Calculated properties

Within TASK, a Si vacancy with added 3 H near the interface of HfO2/SiO2 on Si(001) (3.0 Å into the Si from interface 1, the upper (001) face of Si against SiO2) (remark: one site in one model; shallow levels aren't counted) is found to have a stable charge state at the Si VBM of 1 e and a most stable charge state for a Fermi level at the Si conduction-band edge of -1 e. Within LC-ωPBE-D3(BJ)/SMD//B3LYP-D4, the Ge–Ge bond-breaking reaction of NH4⁺/HF2⁻ with GeH(GeH3)2-GeH3, a cluster model for germanium, in water (3 further explicit waters, etchant at 1 mol/L, its parts already together, direct path with no adduct) (remark: this method missed its lab check; the vibrations don't confirm a saddle) is found to have a G(TS2) − G(separated reactants) for H transfer at 25 °C of 167.6 kJ/mol. the cleavage of the B–O bond in the borosilicate glass model cluster B(OH)2-OSi(OH)3 by aqueous HF (2 further explicit waters, etchant at 1 mol/L, associative path) was studied in DLPNO-CCSD(T)/CBS//B3LYP-D4 plus ωB97M-V/SMD solvation (remark: this method missed its lab check; in ωB97M-V/SMD it lies below a neighboring minimum, so is no barrier from that side), where its G(TS2) − G(separated reactants) for H transfer at 25 °C equals 41.1 kJ/mol. N at the Σ3 (111)[1-10] symmetric tilt grain boundary (coherent twin) in fcc Ir (1.3 solute atoms per nm²) was studied in DFT (r2SCAN) (remark: this method missed its lab check), where its E_seg at the most stable site (reference: most stable site in bulk Ir, negative = bound) equals -0.08 eV. gaseous Ni(CO)4 (name: tetracarbonylnickel) was studied in ωB97M-V//ωB97X-D3(BJ) (remark: the ion is at best metastable), where its adiabatic electron affinity (AEA) equals -0.07 eV. RuCp2 adsorbed on GaAs(100)-(2×2), ending in As dimers with one H each (coverage 0.78 per nm², intact) was studied in r²SCAN+rVV10, where its total Bader charge summed over the adsorbate atoms, net of nuclear charge equals -0.01 e and its vacuum level shift ΔE_vac due to adsorption equals -0.34 eV. Within PBEsol on HSE06 geometries, Mn at an interstitial site in Ge (at the measured lattice, charge +1, spin 2, about C3v symmetry, nucleus: Ge with 4 Ge at 2.43 to 2.51 Å and 1 Mn at 2.59 Å, 2.59 Å from the atom with the most spin, mean of 3 alike) (remark: the isotropic part lacks core polarization) is found to have an a_iso(⁷³Ge) of 1.31 MHz and a ⁷³Ge anisotropic hf coupling A_aniso (A∥ = A_iso + 2A_aniso) of 0.52 MHz. An O atom (bonded to 2 In and 2 Ga; 2.71 Å from the defect) at interstitial H (charge +1; as a hydroxyl; nearest metals In at 2.4 Å, In at 2.6 Å, Ga at 3.0 Å, In at 3.1 Å and In at 3.3 Å) in non-crystalline In–Ga–Zn oxide with [In]:[Ga]:[Zn] = 3:2:1 was studied in DFT (r2SCAN) (remark: such values missed their lab check; a learned potential made the glass), where its oxygen-17 quadrupolar coupling C_Q equals 3.72 MHz and its EFG asymmetry parameter η equals 0.73. Within r²SCAN+rVV10, layered hexagonal (held flat) Zn0.67Mg0.33O with Al on 4.17% of the cation sites and compensating vacancies on 2.08% of the cation sites (stress-free, one quasi-random Zn29Mg16Al2O48 cell) (remark: the same calculation in HSE06 missed its lab check) is found to have a calculated band gap (counting any defect levels) of 1.89 eV. Within ωB97M-V/SMD//B3LYP-D4, the aqueous cleavage of the Si-O bond of SiF3-OSi(OH)3 (a cluster model of SiO2) by HF2⁻ (no further explicit waters, etchant at 1 mol/L, associative path) (remark: this method missed its lab check; with so few waters the separated reactants lie too high, so the etchant seems too reactive) is found to have an electronic energy of the entrance-channel complex relative to the separated-reactant asymptote of -51.9 kJ/mol, an electronic energy of the first saddle point (Si–F bond making with H transfer) relative to the separated-reactant asymptote of -47.6 kJ/mol, an electronic energy ΔE of the first intermediate (an adduct) with the separated reactants as zero of -84.3 kJ/mol, a SCF energy of TS2 relative to the separated reactants, Si-F bond making with H transfer of -25.3 kJ/mol, an INT2 (adduct) electronic energy relative to infinitely separated reactants of -112.0 kJ/mol and a TS3 electronic energy (Si-O bond breaks, vs. free reactants) of -101.6 kJ/mol. the gas-phase ion-pair formation e⁻ + Ti(NHMe)(NMe2)3 → Ti(NMe2)3⁺ + NHMe⁻ + e⁻ was studied in PBE0-D3(BJ)//ωB97X-D3(BJ) (remark: not checked against measurements), where its 0 K thermochemical limit for the reaction equals 8.78 eV. Within RPBE on PBEsol geometries, substitutional Bi on the Ta site at the 1/2⟨111⟩ 71° mixed dislocation in cubic Ta (space group No. 229) (Burgers vector 1/2⟨111⟩, line along ⟨111⟩, glide plane (110), one defect per 8.5 Å of line) (remark: the same calculation in r2SCAN missed its lab check) is found to have a segregation energy to the dislocation, sign chosen so that positive means attraction of 0.43 eV.